Calculated properties

Task: estimate the HSE06 ΔSCF on r2SCAN+rVV10 geometries result for an O atom (in CH3O; bonded to C, and to 2 Zn of the surface) of the adsorbed product of the step MeOH → OMe* + H* (MeOH dissociates at a bond to H) on clean (101̄0) surface of wurtzite ZnO (at a coverage of 0.75/nm²) (remark: the product may have lower forms).
Answer: core-level O 1s binding energy (from the vacuum level of the adsorbate-free surface, calibrated to one measured line) 535.97 eV and core-level O 1s binding-energy shift (relative to the substrate's own line) 0.60 eV

Task: estimate the DFT (r2SCAN) result for diffusion of the pair of substitutional S and a vacancy on Si sites along the coincidence interface of tetragonal WSi2(110) with N-terminated TiN(111) (4:9 heterointerface supercell, azimuthal angle 0.2°, misfit strain of 1.2% and 0.4% accommodated in TiN) (remark: this method missed its lab check; an idealized interface).
Answer: segregation energy from the same defect in bulk WSi2 (negative if bound) -1.72 eV

Task: estimate the DFT (r2SCAN) result for the P_{Ge}–V_{Ge} complex in α-quartz GeO₂ (charge -1, C1 symmetry, local vibrational mode: the 6th highest of 6 found about its light atoms, mostly of atoms other than the defect's P and O, in a phonon gap) (remark: its lab check passed, but had no case like this; further local modes may be missing).
Answer: harmonic wavenumber 385 cm-1

Q: What does RPBE ΔSCF on r2SCAN+rVV10 geometries give for a C atom (bonded to N and 3 C; one of 2 alike) of intact adsorbed W(NtBu)2(NMe2)2 on adsorbate-free Mo(110) (at a coverage of 0.65/nm²) (remark: its lab check passed, but had no case like this; partly dissociated, with a bond stretched by over 18%; at best metastable, as a reacted form is lower)?
A: The core-level C 1s binding energy (from the Fermi level, calibrated to one measured line) is 285.93 eV.

Q: What does DD-r2SCAN give for the Au_{Si}–Bi_{Si} complex in diamond cubic Si (ground-state structure at each charge state q) (remark: the spin is unsure)?
A: The lowest principal value of the elastic dipole (positive if it expands the crystal) (charge 0) is 1.5 eV, the middle principal value of the elastic dipole (positive if it expands the crystal) (charge 0) is 15.1 eV and the highest principal value of the elastic dipole (positive if it expands the crystal) (charge 0) is 17.1 eV.

Q: What does DFT (r2SCAN) give for a Ga atom (bonded to 4 O; to 5 O without the defect; 2.28 Å from the defect) at an O vacancy holding two H (charge +2; as one H on metal and a hydroxyl; the missing O was bonded to 2 Ga and 2 Zn; nearest metals Zn at 1.5 Å, Ga at 1.9 Å, Zn at 2.2 Å, Ga at 2.3 Å and Ga at 3.3 Å) in amorphous indium gallium zinc oxide with an atomic ratio of In:Ga:Zn = 1:3:2 (remark: not checked against measurements; a learned potential made the glass; without the cell's charged background, about 0.2 eV higher per unit of positive charge; with the core hole its sign may differ)?
A: The initial-state Ga 1s binding-energy shift (relative to its element's mean in the defect-free film) is 0.07 eV and the initial-state Ga 1s binding-energy shift (relative to the same atom without the defect) is 0.06 eV.

Q: What does DFT-PBEsol give for the band of the symmetric Ti-Cl stretch of Cl bonded to Rh and Ti (one mode per cell) at the reacting site before the step TiCl3* → TiCl2* + Cl* (earlier: TiCl4 dissociates at its bond to Cl) on adsorbate-free Rh(111) (slab model with a cell area of 1.0 nm²) (remark: such values missed their lab check in r2SCAN+rVV10)?
A: The harmonic wavenumber is 322 cm-1.

Q: What does r2SCAN+rVV10 give for a shorted thin-film capacitor of wurtzite-structured Al₀.₆₇Sc₀.₃₃N(0001) with Ti-terminated TiN(111) as top and bottom electrodes (8 cation planes thick, ordered alloy with zigzag chains of the rarer cation, rock-salt TiN strained to fit the film, abrupt single-domain model, with Hf in place of all the outermost cations at its top interface, polarized away from the top interface, at the interface that the polarization points away from) (remark: not checked against measurements; the electrode is strained by up to 5.6%)?
A: The distance from the film's outermost cations to the electrode's first plane is 2.71 Å, the buckling of the electrode's first plane is 0.02 Å, the Bader charge of the nearer half of the electrode is 7.66 e/nm², the mean Bader charge of the film's outermost N is -1.83 e and the greatest height of the film's N beyond its outermost cations is 1.36 Å.

Q: What does PBE0-D3(BJ)//ωB97X-D3(BJ) give for gaseous Zr(NHtBu)(OMe)3 (name: (tert-butylamido)trimethoxozirconium) (remark: not checked against measurements; the ion is at best metastable)?
A: The adiabatic electron affinity is -0.41 eV and the anion vertical detachment energy is 0.57 eV.

Task: estimate the r2SCAN+rVV10 result for HBr at the H-terminated 4H-SiC(0001̄) surface, one H atom per topmost C (molecular adsorption, coverage 1.02 nm⁻²).
Answer: deformation energy of the surface 0.01 eV, deformation energy of the adsorbate 0.00 eV, interaction energy of the deformed adsorbate and surface -0.19 eV, nonlocal dispersion term of the adsorption energy -0.11 eV, zero-point energy change on adsorption 0.02 eV and highest harmonic wavenumber of the adsorbate 2561 cm-1

Q: What does ωB97M-V/SMD//B3LYP-D4 give for the H₃PO₄-aided Si-O hydrolysis step in aqueous etching of Zr silicate (cluster model SiF₃-OZr(OH)₃) (3 additional explicit water molecules, 1 M etchant, associative mechanism) (remark: this method missed its lab check; the change with temperature is unreliable; the metal has fewer neighbors than in many solids, so may react far more easily than its film; the metal may hold too few waters; forms with a further bridge, which can be much lower, were left out)?
A: The Gibbs energy barrier at 80 °C (largest rise from the reactants or any minimum reached first, even off the path) is 43.0 kJ/mol, the log10 of the Eyring rate per bond in s⁻¹ (80 °C, 1 mol/L of etchant) is 6.5, the Gibbs energy barrier at 160 °C (largest rise from the reactants or any minimum reached first, even off the path) is 43.6 kJ/mol and the log10 of the Eyring rate per bond in s⁻¹ (160 °C, 1 mol/L of etchant) is 7.7.

Q: What does hybrid DFT (HSE06) give for W_{Cd} in ordered Mg₀.₇₅Cd₀.₂₅Te (#215) (chemically ordered alloy) (remark: spin-orbit coupling matters here, and is left out; less sure for a partly filled d or f shell; the host's gap may be too narrow)?
A: The transition level above valence band (+2/+1) is 0.83 eV, the transition level below conduction band (+2/+1) is 1.92 eV, the transition level above valence band (+1/0) is 1.39 eV, the transition level below conduction band (+1/0) is 1.36 eV, the transition level above valence band (0/-1) is 2.55 eV and the transition level below conduction band (0/-1) is 0.20 eV.

Q: What does PBEsol ΔSCF on HSE06 geometries give for a Hf atom (bonded to 5 O at 1.94 to 2.41 Å and 1 F at 1.99 Å; bonded to the added F; 0.6 Å into the amorphous HfO2 from the interface) at an O vacancy with added F (charge +1; 1.1 Å into the amorphous InGa3Zn2O8 from the interface) in a stack of all-amorphous HfO₂-on-InGa₃Zn₂O₈ stack (remark: atoms' shifts narrowly missed their lab check; one small model of the interface; includes a wider rearrangement of the stack; the frozen core made Hf's shifts 21% too large in test molecules)?
A: The core-level Hf 4f binding-energy shift (relative to the mean line inside the amorphous HfO2 without the defect) is 0.26 eV, the initial-state part of the Hf 4f shift (relative to the mean line inside the amorphous HfO2 without the defect) is 0.15 eV and the final-state (screening) part of the Hf 4f shift (relative to the mean line inside the amorphous HfO2 without the defect) is 0.11 eV.

Task: estimate the PBE0-D3(BJ)/SMD//B3LYP-D4 result for the aqueous cleavage of the Si-C bond of SiF3-C6H5 (a cluster model of a low-k film, as made or after a plasma) by F⁻ (3 further explicit waters, etchant at 1 mol/L, associative path) (remark: this method missed its lab check).
Answer: Gibbs energy of the first intermediate relative to the separated reactants (adduct, 25 °C) -12.1 kJ/mol, Gibbs energy of the second transition state relative to the separated reactants (Si-O forms, 25 °C) 13.3 kJ/mol, Gibbs energy of the second intermediate relative to the separated reactants (adduct, 25 °C) 9.5 kJ/mol, Gibbs energy of the third transition state relative to the separated reactants (Si-C breaks and H transfer, 25 °C) 100.5 kJ/mol and Gibbs energy of the product complex relative to the separated reactants (25 °C) -105.0 kJ/mol

Task: estimate the optB88-vdW on rev-vdW-DF2 geometries result for an ordered monolayer of the amine C10H6F17N (R-NH2 → RNH2*, R = 1H,1H,2H,2H-perfluorodecyl) on bare tetragonal SrTiO3(001), SrO-ended (molecules packed at 3.3 per nm², 1 to a cell) (remark: not checked against measurements).
Answer: reaction energy per molecule (from the uncoated surface and the gas, negative if favourable) -1.84 eV

Task: estimate the B3LYP-D4/C-PCM with no outer waters result for the aqueous [Au(C₃H₂O₄)(OH)(H₂O)] complex (square planar, singlet, ligand bound by 2 carboxyl O; ligand, in any protonation state: malonate).
Answer: highest harmonic wavenumber 3751 cm-1

Task: estimate the optB88-vdW on rev-vdW-DF2 geometries result for an ordered monolayer of the phosphonic acid C18H39O3P (R-PO(OH)2 → RPO3* + H2, R = octadecyl) on bare Co(0001) (3.17 molecules per nm², 1 per cell) (remark: this kind of calculation missed its lab check; such changes were mostly too negative; noisy by about 0.05 eV).
Answer: change in work function on coating -1.37 eV

Q: What does r2SCAN + T-matrix and Boltzmann transport give for Fe_{Hf} in monoclinic HfO₂ (charge state -2, 4 unpaired electrons, free-carrier scattering neglected, defect concentration 1 × 10²⁰ cm⁻³, directionally averaged) (remark: this method missed its lab check on dopants that give free carriers; leaves out scattering by the defect's spin or reorientation; the host's anharmonic force constants fit less well than usual)?
A: The lattice thermal conductivity at 300 K (with only the defect's mass change) is 12.4 W/(m K).

Task: estimate the DFT (r2SCAN) result for C trapped at a vacancy of N in Nb₂N (#162) (energetically preferred N site, 6 Nb in the coordination shell of C).
Answer: shortest C-Nb distance 2.19 Å and distance of C from the nearest ideal N site (a vacated one) 0.00 Å

Q: What does LAK on r2SCAN geometries give for an O atom (bonded to 1 In and 3 Zn; 2.41 Å from the defect) at an O vacancy holding two H (charge 0; as two H on metals; the missing O was bonded to 3 In and 1 Zn; nearest metals In at 1.7 Å, Zn at 2.3 Å, In at 2.4 Å, In at 2.7 Å and In at 3.6 Å) in amorphous In-Zn-O with In:Zn = 1:3 (remark: such values missed their lab check; a learned potential made the glass)?
A: The quadrupole coupling C_Q of ¹⁷O is 3.05 MHz.

Q: What does r2SCAN + harmonic transition-state theory give for interstitial I (Iᵢ) diffusion in PtAl₂ (#225) (resting state: I_Pt + kicked-out Pt) (remark: not checked against measurements; the lowest interstitial has a host atom off its site, which may take a high barrier to reach; in the undisturbed crystal it would dissolve less, bind to vacancies much more strongly and perhaps move faster)?
A: The log10 of the diffusivity in m²/s (100 °C) is -41.6, the log10 of the diffusivity in m²/s (400 °C) is -25.8, the log10 of the diffusivity in m²/s (800 °C) is -18.6, the activation energy of diffusion (Arrhenius slope at 400 °C) is 2.61 eV and the log10 of the diffusion prefactor D0 in m²/s (400 °C) is -6.3.

Task: estimate the PW6B95-D3(BJ)//ωB97X-D3(BJ) result for the reaction of Ti(CH₃O)₂F₂ with CH₃OH to form Ti(CH₃O)₃F and HF in the gas phase (remark: the same calculation in ωB97M-V missed its lab check on transition metals' reaction enthalpies).
Answer: reaction enthalpy at 298 K 38.5 kJ/mol

Q: What does r2SCAN with half a core hole give for an O atom (neighbours Ga at 1.83 Å (which has 4 O), Ga at 1.88 Å (5 O), Ga at 2.03 Å (5 O)) in Ga₂O₃ in the amorphous phase (quenched sample no. 5, free of defects, convolved with a 1 eV broadening function, energies calibrated on the observed peak of ZnO) (remark: such values missed their lab check; a learned potential made the glass)?
A: The onset of the O K-edge absorption (where the cross-section reaches 0.25 Mb) is 533.12 eV, the centroid of the O K-edge absorption (over 528 to 548 eV) is 539.41 eV, the peak energy of the O K-edge absorption (1st of 2 peaks) is 535.1 eV and the peak energy of the O K-edge absorption (2nd of 2 peaks) is 539.7 eV.

Q: What does hybrid DFT (HSE06) give for In_P in free-standing monolayer phosphorene (remark: such sites, shapes and spins missed their lab check)?
A: The net spin moment (charge 0) is 0.0 μB, the distance from the In atom to its nearest neighbour, P (charge 0) is 2.51 Å, the Bader charge of the In atom (charge 0) is 0.91 e, the net spin moment (charge -1) is 1 μB, the distance from the In atom to its nearest neighbour, P (charge -1) is 2.57 Å and the Bader charge of the In atom (charge -1) is 0.70 e.

Task: estimate the r2SCAN+rVV10 result for rocksalt Al₀.₆₇Sc₀.₃₃N co-doped with 2.08% Zn on the cation sublattice and 2.08% O on the anion sublattice (zero external stress, random alloy modelled by one Al₃₁Sc₁₆ZnN₄₇O SQS) (remark: not checked against measurements).
Answer: lattice constant a 4.218 Å

Q: What does DFT (r2SCAN) give for an O atom (bonded to 1 In, 1 Ga and 2 Zn; 2.88 Å from the defect) at an O vacancy holding two H (charge +2; as one H on metal and a hydroxyl; the missing O was bonded to 1 In, 1 Ga and 2 Zn; nearest metals Zn at 2.0 Å, Zn at 2.0 Å, In at 2.2 Å, Ga at 2.4 Å and Zn at 3.4 Å) in amorphous indium gallium zinc oxide with an atomic ratio of In:Ga:Zn = 1:1:2 (remark: such values missed their lab check; a learned potential made the glass)?
A: The quadrupole coupling C_Q of ¹⁷O is -2.69 MHz and the field-gradient asymmetry η is 0.55.

Q: What does HISS give for the Cl-decorated V_N near the interface between Si₃N₄ and the polar Al₀.₂₅Ga₀.₇₅N surfaces (Al₀.₂₅Ga₀.₇₅N(0001) metal face/a-Si₃N₄ interface 1, 1.2 Å into the Si₃N₄) (remark: one site in one model; shallow levels aren't counted; includes a wider rearrangement of the stack)?
A: The stable charge with the Fermi level at the VBM of Al0.25Ga0.75N is 2 e and the stable charge with the Fermi level at the CBM of Al0.25Ga0.75N is 0.00 e.

Q: What does DFT (r2SCAN) give for the recoil ejection of H2O from the surface of HF-modified (4.1 nm⁻²) reconstructed a-SiO₂ surface with OH (outward-normal kick to the whole H₂O, not covalently bound to the surface, H topmost, 1.45 nm² surface cell at 0 K) (remark: not checked against measurements; a learned potential made the glass)?
A: The frozen-atom removal energy (to take neutral H2O far away with every atom frozen) is 0.80 eV.

Q: What does ωB97M-V/SMD//B3LYP-D4 with no outer waters and a literature proton hydration energy give for the aqueous protolytic equilibrium [Sc(NO₃)(H₂O)₅]²⁺ ⇄ [Sc(NO₃)(OH)(H₂O)₄]⁺ + H⁺ (ligand, in any protonation state: nitrate) (remark: this method missed its lab check; the method's mean absolute error on like measurements is 4.1 log units)?
A: The pKa at 25 °C is -0.4 and the standard Gibbs energy of reaction at 25 °C is -2.4 kJ/mol.

Q: What does optB88-vdW//rev-vdW-DF2 give for breakdown of SiHCH₂CHCH₂ already adsorbed on Co/Si-terminated CoSi₂(110) into CH₂CHCH₂* and SiH* (remark: not checked against measurements; the surface itself rearranges)?
A: The reaction energy (each species adsorbed separately) is 0.26 eV.

Task: estimate the hybrid DFT (HSE06) result for W_{In} in InGaZnO₄ (#10) (Ga and Zn ordered in rows, charge +1, spin 1, on the In site with 6 O at a mean 2.19 Å, about C2h symmetry, nucleus: W with 6 O at 2.02 to 2.13 Å, part of the defect and with the most spin) (remark: transition-metal guests' couplings missed their lab check; sensitive to the k-mesh; much of the isotropic part may be the PAW potential's error; the PAW potential made test molecules' isotropic parts too large; rough, as it's sensitive to the k-mesh; the orbital term is left out, and may be large; the isotropic part lacks core polarization; in a test radical the isotropic part was over 25% off the all-electron value).
Answer: isotropic ¹⁸³W hyperfine coupling a -110 MHz

Task: estimate the binary-encounter-Bethe (BEB) theory on G0W0 levels//ωB97X-D3(BJ) result for gaseous SiCl2(PH3) (name: dichloro(phosphine)silicon) (remark: not checked against measurements).
Answer: total electron-impact ionization cross section at 10 eV 0.345 Å², total electron-impact ionization cross section at 12 eV 1.16 Å², total electron-impact ionization cross section at 15 eV 3.45 Å², total electron-impact ionization cross section at 20 eV 7.44 Å², total electron-impact ionization cross section at 30 eV 12.4 Å² and total electron-impact ionization cross section at 50 eV 15.7 Å²